Computed values

compound & system & theory & remark & result \\
\hline
(101)-oriented α-cristobalite SiO2 with a single-silanol surface concentration of 4.9 × 10¹⁴ cm⁻² & O atom (in C2H6OSSb; bonded to C and Sb; accepting an H bond from O) of the adsorbed product of the step O-Sb(OEt)2* + H2S → O-Sb(OEt)(SH)* + EtOH (earlier: Sb(OEt)3 binds at O-H and loses OEt as EtOH), adsorbed at a surface density of 0.61 × 10¹⁴ per cm² & r2SCAN ΔSCF on r2SCAN+rVV10 geometries & not checked against measurements; the product may have lower forms & initial-state part of the O 1s shift (relative to O bonded to C and Sb in gaseous Sb(OEt)3) 1.01 eV \\
free-standing (100) slab of antipolar orthorhombic (Pbca) Hf0.5Zr0.5O2 with 6 cation layers & indices based on a 10.0 × 5.2 × 5.1 Å unit cell, layered Hf/Zr ordering, 1 adsorbed H2O per face, 27 Å² surface cell & LDA on r2SCAN+rVV10 geometries & the same calculation in r2SCAN+rVV10 missed its lab check; the bare film is only metastable & E_ads per H2O on the clean slab (negative if exothermic) -2.227 eV \\